Calculated properties

formula	symmetry	case	functional	DOS within ~0.4 eV of E_F [states/eV per atom]
tetragonal Nb5Te4	I4/m, tetragonal	Na at the Nb position (NaNb) (12-fold site), site fraction 1/15	HSEsol	0.494